First-principles data

formula & symmetry & case & functional & result \\
\hline
CuB2SnO6 & P-1 & neutral Cu-on-B antisite, 30-atom cell & AK13 & net spin moment of the cell 3 μB; largest spin moment on one atom 0.714 μB \\
InGa3BP5 & R3m & (11-20) surface, 3.8 Å film & HSE06 & ionization potential 5.86 eV \\